Simulation summary

Ca₂Ti₃O₈ in C2/m | HSEsol | electronic permittivity: 4.11 | lowest optical vibration at Γ: 108 cm⁻¹ | highest vibration at Γ, with the longitudinal shift: 787 cm⁻¹
WMo₂O₆ in P4₂/mnm | PBEsol+U, on the structure from r2SCAN+U | electronic permittivity: 6.76
Bi₄O₇ in P-1 | HSE06 | electronic permittivity: 5.42 | lowest optical vibration at Γ: 44 cm⁻¹ | highest vibration at Γ, with the longitudinal shift: 684 cm⁻¹ | mean frequency of the polar vibrations: 71 cm⁻¹
SrZn₂O₃ in Pmn2₁ | r2SCAN | electronic permittivity: 3.96 | lowest optical vibration at Γ: 69 cm⁻¹ | highest vibration at Γ, with the longitudinal shift: 621 cm⁻¹ | mean frequency of the polar vibrations: 239 cm⁻¹
ordered Mg₀.₇₅Hg₀.₂₅Te in P-43m | HSEsol | electronic permittivity: 6.15 | lowest optical vibration at Γ: 35 cm⁻¹ | highest vibration at Γ, with the longitudinal shift: 286 cm⁻¹
ordered Mg₀.₇₅Zn₀.₂₅Te in P-43m | HSEsol | electronic permittivity: 5.57 | lowest optical vibration at Γ: 56 cm⁻¹ | highest vibration at Γ, with the longitudinal shift: 296 cm⁻¹
Ca₂PdH₄ in Pnma | HSEsol | electronic permittivity: 5.98 | lowest optical vibration at Γ: 73 cm⁻¹ | highest vibration at Γ, with the longitudinal shift: 1633 cm⁻¹
ordered Mg₀.₄Cd₀.₂Zn₀.₄Se in Imm2 | HSEsol | electronic permittivity: 5.31 | lowest optical vibration at Γ: 47 cm⁻¹ | highest vibration at Γ, with the longitudinal shift: 327 cm⁻¹
BeCdGe₂P₄ in I-4 | r2SCANh | electronic permittivity: 9.67 | lowest optical vibration at Γ: 98 cm⁻¹ | highest vibration at Γ, with the longitudinal shift: 535 cm⁻¹
Ba2ErNbO6 in Fm-3m | r2SCAN0 | electronic permittivity: 4.02 | lowest optical vibration at Γ: -40 cm⁻¹ | highest vibration at Γ, with the longitudinal shift: 844 cm⁻¹
Ba3Mo2O9 in R-3c | HSE06 | electronic permittivity: 3.87 | lowest optical vibration at Γ: 51 cm⁻¹ | highest vibration at Γ, with the longitudinal shift: 877 cm⁻¹
Zr₆Nb₂O₁₇ in C2 | r2SCANh | electronic permittivity: 5.29 | lowest optical vibration at Γ: 8 cm⁻¹ | highest vibration at Γ, with the longitudinal shift: 851 cm⁻¹